Relaxed structures from a DFT study of an O vacancy holding one H in amorphous In-Sn oxide (In:Sn = 5:1)

They can include metastable forms and reference structures, such as a clean host or a free molecule. Learned potentials proposed many of the starting structures, and made any amorphous part.

A periodic cell (HIn50O94Sn10, charge +1), relaxed in HSE06:
155
Lattice="12.6309 0 0 0 12.6309 0 0 0 12.6309" pbc="T T T"
O 0.07 1.449 0.005
In 8.462 1.722 0.011
In 10.219 11.366 0.154
In 5.1 1.744 0.32
O 8.425 10.291 0.376
O 3.055 1.666 0.506
O 4.631 11.334 0.594
O 6.773 0.661 0.677
O 1.734 4.22 0.722
O 2.767 8.94 0.897
In 6.649 11.189 0.887
O 7.942 3.475 0.972
O 6.105 8.743 1.044
In 8.161 8.183 1.076
O 12.04 11.396 1.133
O 10.254 8.337 1.217
O 7.433 6.189 1.322
O 9.717 0.577 1.404
O 0.441 6.441 1.548
In 11.483 1.748 1.62
In 3.713 4.445 1.612
In 9.346 4.957 1.555
O 4.06 6.548 1.581
O 1.923 11.961 1.696
O 11.129 3.744 2.037
In 2.128 7.474 2.205
In 3.663 10.479 2.206
In 2.809 1.324 2.518
O 4.734 2.761 2.451
In 0.428 4.479 2.563
O 0.784 2.094 2.71
Sn 0.518 10.986 2.739
In 5.783 7.334 2.815
In 11.387 7.661 2.84
O 0.314 9.019 2.871
O 10.234 6.042 3.05
O 7.303 11.417 3.071
O 7.778 8.086 3.224
O 2.406 4.684 3.292
O 4.13 12.448 3.262
In 8.998 0.401 3.503
In 6.442 3.619 3.516
O 8.375 4.469 3.538
O 4.845 9.114 3.504
O 5.219 5.472 3.717
O 10.019 11.172 3.73
O 10.819 1.61 3.758
O 7.3 1.655 3.842
O 2.212 10.356 3.874
In 8.417 9.831 4.141
O 2.685 7.472 4.17
In 10.124 3.64 4.342
O 0.191 12.211 4.298
In 5.98 12.519 4.295
O 0.013 6.7 4.359
In 8.822 6.523 4.497
Sn 0.168 1.693 4.59
O 12.365 3.764 4.643
H 10.435 11.143 4.606
O 10.1 8.386 4.696
O 2.318 1.458 4.828
Sn 3.334 5.577 4.815
In 0.999 8.565 5.047
In 2.855 11.991 4.976
In 4.326 8.923 5.489
O 6.775 3.761 5.603
O 4.672 11.173 5.646
O 8.174 0.138 5.661
O 10.244 5.377 5.748
O 7.202 6.861 5.728
O 5.469 1.136 5.929
Sn 12.408 5.43 5.897
O 9.408 2.638 6.045
O 4.149 4.17 6.043
Sn 7.452 1.983 6.11
O 4.347 6.771 6.131
O 7.968 10.066 6.103
O 1.784 5.607 6.196
O 12.235 1.192 6.442
In 3.542 2.298 6.447
In 12.414 11.709 6.403
In 5.955 5.387 6.546
Sn 10.921 8.703 6.572
O 10.61 10.772 6.563
O 2.503 8.844 6.676
O 1.888 11.871 6.78
O 12.087 7.032 7.133
In 7.462 8.397 7.144
O 5.495 9.048 7.195
O 9.4 7.673 7.443
In 8.714 11.653 7.352
O 11.886 4.273 7.526
In 5.066 12.048 7.5
In 10.754 2.369 7.585
In 2.701 6.895 7.637
O 1.862 2.655 7.767
In 9.857 5.62 7.828
O 3.815 0.985 8.078
O 7.243 2.112 8.068
In 2.005 10.313 8.224
O 7.345 5.455 8.291
O 6.878 11.988 8.382
O 9.997 0.568 8.548
O 11.688 9.05 8.524
In 1.224 0.86 8.598
O 0.242 11.588 8.588
O 9.545 3.794 8.945
In 0.819 3.97 8.987
O 1.326 5.986 8.988
O 4.296 6.796 8.952
O 3.953 10.813 8.952
In 4.916 8.829 9.133
O 9.127 10.526 9.107
Sn 12.522 7.363 9.178
O 12.116 2.038 9.305
Sn 7.384 3.581 9.349
O 1.666 8.572 9.276
O 7.052 8.571 9.347
O 5.307 3.786 9.535
In 11.162 10.722 9.555
O 10.8 6.341 9.687
In 3.949 2.127 9.798
In 7.329 6.672 10.112
In 7.059 0.243 10.22
Sn 10.666 1.061 10.395
O 2.675 3.751 10.378
O 2.053 1.065 10.519
In 4.052 5.336 10.45
Sn 8.24 9.793 10.739
O 7.351 2.189 10.838
In 10.472 4.463 10.836
O 4.968 0.649 10.928
O 8.012 4.863 10.874
O 0.028 4.286 10.99
O 4.197 9.13 11.05
O 6.64 10.951 11.106
O 11.667 12.105 11.097
In 4.129 11.313 11.161
O 9.062 0.031 11.296
O 0.058 7.644 11.291
O 10.348 9.732 11.277
O 2.027 10.853 11.303
O 5.677 6.371 11.409
In 2.031 8.755 11.373
O 8.43 7.896 11.494
O 10.217 2.53 11.643
O 2.746 6.693 11.672
In 1.563 2.68 11.905
In 10.618 7.686 11.893
In 0.885 5.798 12.164
In 0.929 12.235 12.323
O 4.892 3.862 12.533
O 10.39 5.694 12.486
In 6.723 4.818 12.556
In 4.596 7.798 12.597

A periodic cell (HIn50O94Sn10, charge +1), relaxed in r2SCAN:
155
Lattice="12.6309 0 0 0 12.6309 0 0 0 12.6309" pbc="T T T"
O 0.114 1.349 0.04
In 8.419 1.753 0.042
In 4.639 7.77 0.004
In 10.055 11.403 0.048
In 5.133 1.768 0.252
O 8.3 10.311 0.301
O 6.752 0.58 0.608
O 3.095 1.797 0.615
O 1.64 4.149 0.726
O 4.447 11.312 0.68
O 11.881 11.179 0.914
O 7.969 3.54 0.986
O 2.77 8.782 0.97
O 6.128 8.806 1.032
In 6.49 11.102 0.951
In 8.195 8.241 1.067
O 10.303 8.432 1.16
O 9.745 0.609 1.331
O 7.435 6.254 1.304
In 3.688 4.271 1.503
In 9.372 5.085 1.538
In 11.476 1.815 1.576
O 0.456 6.444 1.6
O 4.268 6.39 1.56
O 1.579 11.805 1.893
O 11.059 3.761 2.085
In 2.341 7.145 2.187
O 5.085 2.912 2.276
In 3.414 10.379 2.301
In 2.574 1.026 2.427
In 0.417 4.453 2.605
O 0.781 2.139 2.716
In 11.534 7.699 2.727
Sn 12.371 11.123 2.817
In 5.898 7.366 2.878
O 10.37 6.128 3.02
O 7.402 11.489 3.043
O 0.218 9.242 3.09
O 2.464 4.835 3.197
O 7.899 8.183 3.201
O 4.028 12.371 3.251
In 9.132 0.355 3.457
In 6.588 3.722 3.472
O 8.414 4.758 3.5
O 4.963 9.157 3.483
O 10.354 11.208 3.46
O 10.971 1.539 3.749
O 8.048 2.111 3.794
O 5.347 5.589 3.923
In 8.707 9.928 4.072
In 9.993 3.543 4.241
O 2.787 7.449 4.159
O 2.5 10.116 4.268
In 5.97 12.348 4.318
O 0.051 6.81 4.435
O 0.372 12.214 4.413
In 8.924 6.628 4.491
O 12.383 3.803 4.635
Sn 0.22 1.749 4.652
O 10.185 8.455 4.682
O 2.335 1.508 4.841
Sn 3.411 5.589 4.84
In 1.109 8.602 4.999
In 2.76 12.013 5.018
O 5.623 1.489 5.336
In 4.254 9.002 5.425
O 8.112 0.148 5.534
O 7.013 3.933 5.579
O 4.685 11.298 5.638
O 7.276 7.022 5.75
O 10.269 5.411 5.775
Sn 12.411 5.453 5.914
Sn 7.556 2.073 5.967
O 7.938 10.17 5.966
O 9.55 2.614 6.055
O 4.232 4.199 6.066
O 1.818 5.557 6.186
O 4.37 6.863 6.198
In 3.785 2.24 6.326
In 6.022 5.488 6.436
In 12.36 11.675 6.401
O 12.325 1.19 6.536
Sn 10.982 8.729 6.543
O 2.458 8.809 6.739
O 10.573 10.775 6.898
O 1.907 11.936 6.911
In 7.481 8.569 7.146
O 12.191 7.09 7.191
O 5.436 9.311 7.243
In 8.633 11.732 7.285
O 9.444 7.771 7.444
O 12.015 4.241 7.528
In 10.819 2.402 7.614
In 2.703 6.845 7.645
In 5.095 11.674 7.608
In 9.684 5.636 7.793
O 4.239 0.928 7.878
O 7.333 2.115 7.949
O 2.155 2.518 7.926
O 7.457 5.462 8.251
In 2.016 10.283 8.251
O 6.894 12.072 8.39
O 10.073 0.463 8.569
In 1.159 0.758 8.551
O 0.171 11.429 8.595
O 11.636 9.004 8.807
H 12.508 9.428 8.762
O 9.575 3.729 8.949
In 0.913 3.869 8.985
O 1.405 5.89 9.041
O 4.278 6.735 8.997
O 8.88 10.415 8.989
O 3.882 10.758 9.08
Sn 12.521 7.159 9.233
In 4.86 8.736 9.173
O 12.153 2.019 9.315
Sn 7.362 3.539 9.297
O 1.565 8.526 9.295
O 6.977 8.507 9.316
O 5.295 3.769 9.417
In 10.853 10.929 9.39
In 3.885 2.07 9.588
O 10.706 6.321 9.646
In 7.343 6.628 10.095
In 6.953 0.239 10.279
Sn 10.638 1.136 10.417
O 2.667 3.669 10.417
O 2.054 0.936 10.47
In 4.064 5.244 10.515
Sn 8.099 9.77 10.715
O 7.295 2.207 10.848
In 10.423 4.48 10.832
O 4.88 0.665 10.925
O 12.61 4.243 10.949
O 8.025 4.82 10.867
O 11.591 12.132 11.026
O 4.142 9.064 11.094
O 6.46 10.913 11.069
O 8.986 0.073 11.232
O 10.205 9.802 11.159
In 4.063 11.291 11.229
O 0.023 7.562 11.305
O 5.697 6.373 11.395
In 2.006 8.644 11.423
O 1.969 10.741 11.352
O 8.393 7.875 11.483
O 10.232 2.557 11.733
O 2.706 6.593 11.756
In 10.582 7.776 11.82
In 1.575 2.574 11.877
In 0.789 5.72 12.194
O 4.847 3.884 12.342
In 0.768 12.055 12.303
O 10.472 5.755 12.474
In 6.699 4.834 12.577

A periodic cell (HIn50O94Sn10, charge +1), relaxed in HSE06:
155
Lattice="12.6309 0 0 0 12.6309 0 0 0 12.6309" pbc="T T T"
In 8.429 1.762 0.015
In 10.029 11.415 0.043
O 0.164 1.335 0.081
In 5.15 1.786 0.253
O 8.298 10.305 0.33
O 6.755 0.588 0.578
O 3.125 1.788 0.641
O 1.673 4.141 0.716
O 4.467 11.271 0.695
O 8.004 3.547 0.949
O 11.833 11.207 0.947
O 2.775 8.774 0.98
O 6.128 8.772 1.046
In 6.503 11.114 0.958
In 8.201 8.229 1.07
O 10.306 8.389 1.149
O 9.742 0.634 1.329
O 7.463 6.242 1.298
In 3.715 4.277 1.504
In 9.396 5.077 1.529
In 11.477 1.817 1.574
O 0.484 6.42 1.599
O 4.264 6.39 1.55
O 1.546 11.772 1.906
O 11.104 3.767 2.061
In 2.355 7.138 2.183
O 5.137 2.955 2.258
In 3.41 10.359 2.313
In 2.532 0.977 2.402
In 0.452 4.426 2.596
O 0.788 2.122 2.733
In 11.553 7.676 2.712
Sn 12.332 11.113 2.84
In 5.894 7.387 2.871
O 10.367 6.135 3.009
O 0.183 9.244 3.098
O 7.366 11.503 3.063
O 2.485 4.822 3.193
O 7.894 8.192 3.2
O 3.991 12.363 3.257
In 9.124 0.365 3.463
In 6.621 3.736 3.457
O 8.452 4.74 3.5
O 4.937 9.144 3.504
O 10.318 11.215 3.464
O 10.969 1.557 3.739
O 8.03 2.097 3.797
O 5.356 5.621 3.922
In 8.695 9.927 4.089
O 2.764 7.437 4.154
In 10.02 3.548 4.25
O 2.486 10.108 4.274
In 5.934 12.349 4.32
O 0.328 12.207 4.418
In 8.946 6.633 4.48
O 0.035 6.82 4.454
O 12.389 3.806 4.628
Sn 0.213 1.746 4.657
O 10.164 8.461 4.696
Sn 3.41 5.594 4.831
O 2.313 1.483 4.871
In 1.092 8.605 5.005
In 2.737 12 5.024
O 5.625 1.46 5.36
In 4.242 8.999 5.441
O 6.987 3.916 5.548
O 8.148 0.16 5.553
O 4.664 11.304 5.655
O 10.278 5.42 5.791
O 7.318 7.006 5.76
Sn 7.563 2.071 5.949
Sn 12.413 5.455 5.921
O 9.55 2.632 6.047
O 4.224 4.189 6.027
O 7.935 10.177 5.977
O 1.821 5.567 6.172
O 4.372 6.848 6.193
In 3.776 2.24 6.319
In 6.03 5.49 6.378
In 12.341 11.69 6.422
O 12.305 1.195 6.524
Sn 11.006 8.738 6.53
O 2.461 8.792 6.746
O 10.573 10.777 6.921
O 1.881 11.923 6.907
In 7.487 8.565 7.133
O 12.177 7.077 7.206
O 5.44 9.293 7.236
In 8.63 11.735 7.294
O 9.459 7.803 7.447
O 12.055 4.22 7.51
In 10.815 2.428 7.61
In 2.707 6.831 7.631
In 5.084 11.7 7.616
In 9.663 5.675 7.79
O 4.225 0.943 7.874
O 7.33 2.16 7.916
O 2.148 2.519 7.941
O 7.443 5.473 8.245
In 2.01 10.28 8.232
O 6.882 12.093 8.388
O 10.06 0.489 8.562
In 1.146 0.77 8.563
O 0.172 11.447 8.608
O 11.652 9.004 8.838
H 12.537 9.399 8.844
O 9.577 3.767 8.93
In 0.922 3.875 8.991
O 1.401 5.901 9.025
O 4.246 6.759 9.01
O 8.879 10.458 9.02
O 3.873 10.754 9.072
Sn 12.516 7.153 9.231
In 4.864 8.744 9.165
O 12.14 2.018 9.31
Sn 7.355 3.547 9.284
O 6.981 8.506 9.307
O 1.537 8.561 9.31
O 5.291 3.76 9.429
In 10.861 10.912 9.395
In 3.881 2.071 9.588
O 10.712 6.318 9.636
In 7.329 6.631 10.091
In 6.95 0.225 10.289
Sn 10.629 1.123 10.393
O 2.678 3.681 10.429
O 2.071 0.968 10.451
In 4.078 5.245 10.507
Sn 8.105 9.761 10.714
O 7.318 2.19 10.809
In 10.441 4.475 10.809
O 7.991 4.819 10.842
O 4.876 0.651 10.928
O 12.621 4.26 10.942
O 11.581 12.134 11.029
O 4.145 9.071 11.088
O 6.486 10.904 11.073
O 8.989 0.075 11.237
O 10.192 9.799 11.173
In 4.059 11.287 11.245
O 0.023 7.542 11.303
O 5.691 6.376 11.394
In 2.012 8.647 11.411
O 1.975 10.746 11.41
O 8.387 7.881 11.472
O 10.24 2.548 11.69
O 2.71 6.608 11.746
In 10.581 7.762 11.814
In 1.613 2.554 11.887
In 0.825 5.711 12.183
O 4.875 3.884 12.349
In 0.725 12.021 12.337
O 10.431 5.745 12.44
In 6.718 4.842 12.571
In 4.638 7.774 12.629

A periodic cell (HIn50O94Sn10, charge +1), relaxed in r2SCAN:
155
Lattice="12.6309 0 0 0 12.6309 0 0 0 12.6309" pbc="T T T"
In 8.411 1.821 0.044
In 4.74 7.818 0.043
In 10.043 11.433 0.148
O 0.168 1.425 0.172
In 5.137 1.776 0.272
O 8.309 10.306 0.318
O 6.754 0.585 0.532
O 4.447 11.372 0.52
O 3.135 2.056 0.698
O 1.636 4.267 0.761
In 6.453 11.115 0.842
O 2.825 8.694 0.939
O 8.016 3.599 1.036
In 8.304 8.284 1.099
O 10.425 8.444 1.154
O 6.162 8.837 1.199
O 11.768 11.62 1.229
O 7.534 6.294 1.331
O 1.772 11.833 1.297
O 9.595 0.681 1.38
In 3.718 4.179 1.523
In 11.427 1.722 1.633
In 9.459 5.128 1.601
O 4.439 6.35 1.557
O 0.53 6.545 1.623
In 3.187 10.515 1.942
O 11.04 3.707 2.123
In 2.252 0.959 2.2
In 2.504 7.022 2.178
O 5.227 2.917 2.266
In 0.384 4.529 2.61
In 11.643 7.763 2.748
O 0.832 2.355 2.761
In 6.079 7.263 2.957
O 10.569 6.123 3.077
O 7.008 11.609 3.064
O 3.744 12.455 3.15
O 2.515 4.875 3.192
O 8.159 8.07 3.198
O 9.679 10.995 3.176
Sn 11.732 11.184 3.173
O 0.056 9.463 3.294
In 8.885 0.291 3.441
In 6.7 3.758 3.45
O 8.53 4.794 3.563
O 10.977 1.428 3.764
O 0.616 12.458 3.806
O 8.017 2.095 3.85
O 2.792 9.94 3.917
O 5.443 5.52 3.966
O 3.091 7.415 4.115
O 5.833 9.041 4.07
In 7.917 9.9 4.136
In 10.04 3.473 4.239
In 5.531 12.473 4.22
O 0.251 6.891 4.406
Sn 0.265 1.786 4.615
In 9.123 6.674 4.57
O 12.349 3.859 4.652
In 2.454 11.823 4.835
Sn 3.497 5.529 4.867
In 1.335 8.646 4.865
H 11.203 11.483 4.9
O 10.33 8.447 5.019
O 2.237 1.346 5.159
In 4.351 8.935 5.445
O 8.282 0.136 5.629
O 5.603 1.345 5.583
O 7.004 3.832 5.577
O 4.378 11.323 5.656
O 7.404 6.942 5.801
O 10.344 5.48 5.871
Sn 12.454 5.54 5.908
Sn 7.583 2.003 6.016
O 9.543 2.708 6.097
O 4.244 4.094 6.069
O 1.107 10.664 6.07
O 1.865 5.531 6.181
O 8.034 10.082 6.165
O 4.484 6.745 6.27
In 3.709 2.173 6.404
O 12.332 1.272 6.485
In 6.111 5.405 6.451
In 12.08 11.861 6.471
O 2.553 8.627 6.645
Sn 10.72 8.665 6.925
O 12.232 7.212 7.124
In 7.363 8.469 7.21
O 10.575 10.687 7.186
O 5.409 9.35 7.295
In 8.613 11.723 7.405
O 12.02 4.307 7.544
In 10.863 2.45 7.603
In 5.01 11.661 7.589
In 2.806 6.752 7.675
O 9.267 7.673 7.842
In 9.742 5.559 7.877
O 3.911 0.79 7.986
O 7.324 2.095 7.998
O 2.12 2.574 8.051
In 1.786 10.1 8.085
O 7.476 5.403 8.284
O 6.797 12.056 8.419
O 10.091 0.522 8.489
O 0.378 11.667 8.458
O 11.823 9.061 8.7
In 1.223 0.865 8.812
O 9.61 3.697 9.011
In 0.869 3.932 9.036
O 1.413 5.898 9.033
O 3.668 10.725 8.967
O 4.356 6.73 9.062
O 8.948 10.536 9.148
Sn 12.619 7.284 9.192
O 1.794 8.404 9.248
In 4.787 8.774 9.213
Sn 7.39 3.538 9.332
O 12.136 2.055 9.363
O 5.319 3.791 9.418
O 6.932 8.545 9.386
In 11.027 10.794 9.464
In 3.958 2.15 9.619
O 10.864 6.294 9.669
In 7.377 6.65 10.089
In 6.935 0.214 10.326
Sn 10.554 1.125 10.363
O 2.704 3.665 10.465
In 4.108 5.259 10.593
O 2.022 0.867 10.736
Sn 8.13 9.777 10.764
O 4.848 0.683 10.9
O 7.289 2.201 10.859
In 10.477 4.478 10.883
O 8.062 4.841 10.894
O 0.028 4.235 11.019
O 11.604 12.164 10.986
O 4.187 9.145 11.149
O 6.495 10.909 11.112
In 3.841 11.389 11.109
O 1.82 10.665 11.218
O 8.994 0.076 11.26
O 0.095 7.618 11.287
O 10.299 9.814 11.257
O 5.762 6.417 11.436
In 2.078 8.618 11.396
O 8.458 7.881 11.498
O 10.235 2.541 11.714
O 2.76 6.582 11.774
In 10.654 7.771 11.813
In 1.543 2.682 11.942
In 0.801 5.793 12.206
In 0.726 12.125 12.188
O 4.915 3.907 12.339
O 10.572 5.762 12.516
In 6.742 4.885 12.624

A periodic cell (HIn50O94Sn10, charge +1), relaxed in HSE06:
155
Lattice="12.6309 0 0 0 12.6309 0 0 0 12.6309" pbc="T T T"
In 8.405 1.824 0.029
In 4.731 7.835 0.034
In 5.146 1.809 0.247
In 10.005 11.444 0.165
O 0.213 1.416 0.268
O 8.303 10.296 0.352
O 6.736 0.589 0.492
O 4.433 11.339 0.506
O 3.166 2.053 0.722
O 1.671 4.256 0.762
In 6.441 11.109 0.802
O 2.822 8.68 0.941
O 8.055 3.615 0.99
In 8.306 8.281 1.104
O 10.425 8.406 1.146
O 6.155 8.825 1.194
O 11.743 11.556 1.215
O 7.546 6.298 1.327
O 1.76 11.812 1.306
O 9.6 0.7 1.377
In 3.75 4.193 1.525
O 4.439 6.361 1.545
In 11.405 1.764 1.635
In 9.473 5.139 1.597
O 0.559 6.514 1.627
In 3.171 10.501 1.934
O 11.08 3.744 2.122
In 2.231 0.944 2.173
O 5.277 2.963 2.239
In 2.523 7.018 2.18
In 0.439 4.5 2.62
In 11.682 7.737 2.706
O 0.891 2.364 2.813
In 6.077 7.281 2.949
O 10.535 6.17 3.069
O 7.013 11.605 3.071
O 3.718 12.452 3.148
O 2.548 4.884 3.189
O 8.143 8.089 3.199
O 9.688 11.022 3.192
Sn 11.733 11.177 3.17
O 0.027 9.45 3.306
In 8.887 0.298 3.453
In 6.72 3.771 3.454
O 8.551 4.795 3.562
O 10.997 1.458 3.744
O 8.073 2.12 3.84
O 0.599 12.455 3.803
O 2.782 9.939 3.91
O 5.45 5.547 3.966
O 3.083 7.412 4.117
O 5.824 9.033 4.087
In 7.924 9.904 4.147
In 10.052 3.471 4.224
In 5.508 12.429 4.195
O 0.234 6.906 4.421
Sn 0.269 1.781 4.627
In 9.134 6.692 4.574
O 12.356 3.872 4.651
In 2.443 11.815 4.826
Sn 3.502 5.536 4.871
In 1.337 8.64 4.859
H 11.205 11.463 4.901
O 10.264 8.471 5.085
O 2.222 1.31 5.213
O 5.651 1.363 5.458
In 4.351 8.929 5.454
O 8.343 0.173 5.647
O 6.978 3.83 5.557
O 4.37 11.336 5.667
O 7.422 6.954 5.816
O 10.359 5.524 5.909
Sn 12.458 5.545 5.92
Sn 7.608 2.021 5.992
O 4.219 4.081 6.049
O 9.545 2.769 6.092
O 1.113 10.661 6.071
O 1.869 5.56 6.17
O 7.967 10.128 6.17
In 3.788 2.135 6.322
O 4.486 6.73 6.279
In 6.126 5.42 6.417
O 12.278 1.251 6.457
In 12.081 11.842 6.467
O 2.56 8.624 6.635
Sn 10.705 8.647 6.969
O 12.246 7.227 7.127
In 7.359 8.49 7.206
O 10.589 10.674 7.206
O 5.39 9.349 7.314
In 8.624 11.734 7.414
O 12.09 4.263 7.518
In 10.861 2.469 7.589
In 5.029 11.652 7.595
In 2.804 6.758 7.674
O 4.115 0.872 7.928
In 9.693 5.572 7.879
O 9.235 7.681 7.874
O 7.305 2.146 7.952
In 1.812 10.1 8.062
O 2.118 2.45 8.168
O 7.457 5.409 8.276
O 6.811 12.053 8.431
O 10.044 0.565 8.473
O 0.372 11.63 8.457
O 11.738 8.999 8.761
In 1.12 0.825 8.949
O 9.604 3.717 8.998
In 0.898 3.909 9.035
O 1.415 5.883 9.019
O 3.647 10.768 8.969
O 4.316 6.762 9.084
Sn 12.614 7.254 9.187
O 1.747 8.417 9.232
In 4.798 8.79 9.236
O 8.966 10.554 9.164
Sn 7.384 3.544 9.317
O 12.083 2.057 9.374
O 5.326 3.813 9.431
O 6.932 8.55 9.386
In 11.037 10.768 9.484
In 3.98 2.175 9.553
O 10.88 6.244 9.631
In 7.366 6.658 10.083
In 6.901 0.198 10.338
Sn 10.498 1.113 10.34
O 2.733 3.64 10.494
In 4.119 5.261 10.597
O 1.971 0.781 10.829
O 7.311 2.176 10.816
Sn 8.154 9.772 10.761
O 4.81 0.694 10.884
In 10.506 4.461 10.861
O 8.024 4.844 10.865
O 11.605 12.191 10.946
O 0.057 4.214 11.022
O 4.158 9.166 11.144
O 6.539 10.895 11.124
In 3.732 11.44 11.125
O 8.986 0.066 11.28
O 0.088 7.572 11.283
O 10.291 9.824 11.285
O 1.766 10.635 11.264
O 5.758 6.436 11.436
In 2.067 8.601 11.374
O 8.467 7.888 11.483
O 10.228 2.53 11.685
O 2.758 6.582 11.758
In 10.656 7.766 11.814
In 1.576 2.654 11.967
In 0.834 5.767 12.2
In 0.66 12.092 12.236
O 4.941 3.925 12.343
O 10.536 5.752 12.48
In 6.761 4.904 12.615
